Simulation summary

r²SCAN+U run on Co2 Cs5 F12 (space group #65) finished: formation energy = -2.63 eV per atom
r2SCAN run on B3 Co1 Mo4 (space group #140) finished: formation energy = -0.38 eV per atom
r²SCAN+rVV10 run on TiBeGe (space group P4/nmm) finished: formation energy = -0.43 eV per atom
r²SCAN+U run on Ca1 Mn3 O12 Si4 (space group #204) finished: formation energy = -2.66 eV per atom
r²SCAN+rVV10 run on Cd4 Mn1 Te5 (space group #82) finished: formation energy = -0.52 eV per atom
PBE run on Ge1 Pt1 Sr2 (space group #63) finished: formation energy = -0.68 eV per atom
r2SCAN run on LiCaAgC4 (space group Cm) finished: formation energy = 0.18 eV per atom
r²SCAN+U+rVV10 run on PtV2Br6 (space group P-31m) finished: formation energy = -0.81 eV per atom
r2SCAN run on Ba2 I7 La1 (space group #166) finished: formation energy = -1.86 eV per atom
r2SCAN run on Nb3 O6 Zr1 (space group #148), ISPIN = 1 finished: formation energy = -2.88 eV per atom
r2SCAN run on Li1 O6 Os1 W1 (space group #65) finished: formation energy = -1.84 eV per atom
r²SCAN0 run on Cl6 Cs2 Lu1 Rb1 (space group #225) finished: formation energy = -2.49 eV per atom
r2SCAN run on Fe2 S4 Si1 (space group #227) finished: formation energy = -0.55 eV per atom
r2SCAN run on F6 Hg1 Tc1 (space group #83) finished: formation energy = -2.07 eV per atom
PBE run on Mg1 Si1 Sr1 (space group #62) finished: formation energy = -0.40 eV per atom
r2SCAN run on AgInSiTe4 (space group I-4) finished: formation energy = -0.25 eV per atom